Calculated properties

Within TPSS, orthorhombic PtNiNb in Pma2 is found to have a DOS within ~0.4 eV of E_F of 1.204 states/eV per atom, a spin polarization around the Fermi energy of -0.33 % and a highest spin moment of any atom of 0.277 Bohr magnetons.

Within SCAN+rVV10, tetragonal ZnPb₄SeTe₄ in I4/mmm is found to have a hole effective mass (harmonic mean over directions) of 0.159 m₀.

Within r2SCAN meta-GGA, monoclinic Ta₃Mg₂O₈ in C2/m is found to have a mass per unit volume of 7.806 g/cm^3, a mean distance to the closest neighbouring atom of 2.018 Å, a unit-cell parameter a of 10.92 Å, a b of 5.994 Å, a c lattice constant of 5.066 Å and a cell angle beta (conventional cell) of 112.6 deg.

monoclinic Gd₆GeTe₃Se₂ in C2/m was studied in r2SCAN meta-GGA (remark: not the ground state), where its heat of formation equals -1.7 eV atom⁻¹.

Zr3Ni4 in I4/mmm was studied in DFT (PBEsol), where its heat of formation equals -0.3 eV atom⁻¹.

monoclinic AuAgPt₈ in P2/m was studied in PBEsol+SOC, where its DOS within ~0.2 eV of E_F equals 1.248 states/eV per atom.

Fe3Cu in Pmm2 was studied in r2SCAN+rVV10, where its net spin moment equals 2.1 μ_B/atom.

Within r2SCAN meta-GGA, orthorhombic Co₅Mn in Cmmm is found to have a DOS within ~0.2 eV of E_F of 0.648 states/eV per atom, a spin polarization around the Fermi energy of -52.09 % and a highest spin moment of any atom of 3.264 Bohr magnetons.